r2SCAN+rVV10 gives a Pca2_1 ZrO2 (001) slab in vacuum (6 cation layers) (polar axis ∥ c, 1×2 cell (53 Å²), OH⁻ adsorption on the (+) face and H⁺ adsorption on the (−) face, 2 each per cell) (remark: not checked against measurements; sensitive to the arrangement of H; the k-mesh can miss a band edge) an electron affinity (from the bulk band edge, polarization's positive face) of 2.36 eV and an electron affinity (from the bulk band edge, polarization's negative face) of 1.44 eV. PBE0-D3(BJ)//ωB97X-D3(BJ) predicts that gaseous NiBr (name: nickel monobromide) (remark: not checked against measurements; the double hybrid and the other functionals disagree) has a vertical electron affinity of 1.39 eV.